Simulation summary

Within LDA, a neutral oxygen vacancy defect (next to 6 Mg) in trigonal CdMgO3Zn (P-3m1, no. 164) (48-atom cell) is found to have a net magnetic moment of the simulation cell (spin only) of 0.000 Bohr magnetons and a largest local magnetic moment (spin contribution) of 0.000 Bohr magnetons. trigonal AlGa2In3P6 (P3m1, no. 156) was studied in PBEsol, where its a-axis length equals 4.004 angstrom and its lattice constant c equals 19.66 angstrom. Within PBE, wilkmanite (Ni3Se4) (C2/m) is found to have a minimum interatomic distance of 2.400 angstrom. Within PBEsol, a (010)-oriented surface of orthorhombic Hg2Te3Zn (Imm2, no. 44) (6.9 Å film) is found to have an electron affinity χ of 4.18 eV. Within r2SCAN, a neutral nitrogen vacancy defect (site 4 of 4) in monoclinic CN4Nb2Ti3 (Cm, no. 8) (30-atom cell) is found to have an average displacement of first-nearest-neighbor atoms away from the defect site of 0.083 angstrom and a greatest distance moved by any host atom of 0.118 angstrom. Within PBEsol, a neutral aluminum antisite on the niobium site (14-fold site) in hexagonal AlNb2 (P6_3/mmc, no. 194) (36-atom cell) is found to have an average displacement of first-nearest-neighbor atoms away from the defect site of 0.004 angstrom and a greatest distance moved by any host atom of 0.110 angstrom. Within SevenNet-0 (machine-learned potential), iridarsenite (IrAs2) (P21/c) is found to have a ΔH_f of -0.47 eV atom⁻¹. Within optB88-vdW, a 2D form of orthorhombic ordered W0.5Mo0.5Se2 (Pmmn, no. 59) (1 layer) is found to have an ionisation energy of 5.37 eV. Within revPBE+D3(BJ), germanium-site aluminum (site 3 of 3) in monoclinic ordered Si1.5Ge1.5N4 (Pm, no. 6) (16.7% Al) (remark: doubtful: the moment doesn't fit the electron count, so bands are partly filled on this k-mesh) is found to have a net magnetic moment of the simulation cell (spin only) of 0.779 Bohr magnetons and a largest local magnetic moment (spin contribution) of 0.064 Bohr magnetons. Within LAK, cubic ordered Si0.375Ge0.625 (P-43m, no. 215) is found to have an average volume per atom of 22.6 Å3/atom. Within PBE0, GeSiO4 (Cmmm) is found to have a calculated max. energy gap near E_F of 5.720 eV and a calculated E_gap (HOMO-LUMO) of 5.720 eV. A (100)-oriented surface of orthorhombic As2Ba3La (Immm, no. 71) (4.7 Å film) was studied in PBEsol, where its workfunction equals 2.27 eV. A (010)-oriented surface of monoclinic hafnium oxide (10.4 Å film) was studied in PBEsol, where its ionisation energy equals 3.64 eV. Within PBE, monoclinic ordered Cd0.8Zn0.2S (Cm, no. 8) (remark: doubtful: it includes the strain energy of another functional's geometry) is found to have a ΔH_f of -0.66 eV atom⁻¹. Within PET-MAD-S 1.6 (machine-learned potential), Ga2PAs (Cm) is found to have an average volume per atom of 21.5 Å3/atom. Within MACE-MPA-0 (machine-learned potential), a (100)-oriented surface of orthorhombic Fe5Ni (Cmmm, no. 65) (6.0 Å film) is found to have a surface formation energy of 2.31 J m-2.